Calculated properties

orthorhombic Ag1 Bi1 Ni3 Pd3 (#38) was studied in DFT-LDA (remark: doubtful), where its mixing enthalpy with respect to P4/mmm Pd6AgBi and P4/mmm Ni6AgBi equals 33.27 meV/atom.